Computed values

formula	symmetry	theory	remark	mean electron mass [electron masses]
In₂YNaCl₆	No. 146	r²SCAN+SOC	-	0.88
AgLi₅H₄At₂	No. 21	DFT (r2SCAN)	-	0.67
BaS₂O₆	No. 146	r²SCAN+D3(BJ)	-	0.86
CdBa₂H₆	No. 225	hybrid DFT (HSE06)	-	0.44
CaSrNCl	No. 186	v2-sregTM	-	0.73
AlIrHfSr	No. 216	DFT (r2SCAN)	-	0.75
ordered LuAl₀.₅In₀.₅O₃	No. 14	DFT (r2SCAN)	-	0.39
AlHgRbF₆	No. 149	DFT (r2SCAN)	-	0.84
Be₇HgS₅Se₃	No. 156	DFT (r2SCAN)	-	0.90
SnN₃Cl	No. 11	DFT (PBEsol)	-	0.65
Zn₃MgCd₂Se₆	No. 1	MVS	-	0.18
NaPtPS2O2	Ima2	DFT (PBEsol)	doubtful	1.68
CsHF	No. 12	SCAN+rVV10	doubtful	0.76
Rb2LaBiTe2S2	P2/m	BLYP	-	0.25
RhBiBr₆	No. 5	rVV10	-	1.16
Ga₂MgO₃Se	No. 1	DFT (r2SCAN)	-	0.27
Al₄In₃P₆As	No. 160	DFT (PBEsol)	-	0.37
Al3As2Sb	Imm2	hybrid DFT (HSE06)	-	0.32
CaAg2TiS4	I-4	OFR2	-	1.05
HgAlSbTe	R3m	TASK	-	0.08
Ba2CdCaSe4	P2/m	DFT (r2SCAN)	-	0.21
ordered YCuSnSe₂.₅S₀.₅	No. 1	BEEF-vdW	doubtful: this method may have relaxed the cell to another structure than the given one	0.56
Hf₄N₄AtBr₃	No. 42	HSE06+D3(BJ)	-	0.47
PbTlYI₆	No. 149	r²SCAN+SOC	doubtful	1.00